r²SCAN+rVV10 gives the reaction SiMe3(NMe2) → SiMe3* + NMe2* (SiMe3(NMe2) = (dimethylamino)trimethylsilane) on bare Ru(0001) (1.01 nm² cell) (remark: not checked against measurements) an E(adsorbed products) − E(separated reactants), with the surface annealed of -2.14 eV.
optB88-vdW//r²SCAN+rVV10 gives the reaction MoCl5 → MoCl4* + Cl* at a full inhibitor layer of 1-octanethiol (bound by OctSH → C8H17S* + ½ H2; 5.9 per nm²), less one molecule per cell, on bare (110) face of molybdenum (slab cell with a surface area of 1.54 nm²) (remark: not checked against measurements; its electronic state is in doubt; the inhibitors move aside, over an unknown barrier; the reference layer relaxed to a lower form) a reaction energy from the separated reactants to the adsorbed products of -2.85 eV.
r²SCAN on r²SCAN+rVV10 geometries predicts that the reaction Si-O + H2O → Si-OH + H-O of one molecule with one Si-O bond in amorphous SiO2 of low density (at one 1.63 Å bond picked for a low transition state and for a low product, with the attacked Si bonded to 4 O, and the leaving O to 2 Si at an angle of 160° to the bond) (remark: the same calculation in r2SCAN+rVV10 missed its lab check on reaction energies; the glass is a bond-switching model) has a reaction energy ΔE referenced to the isolated molecule and the bare glass, negative if favorable of -0.49 eV.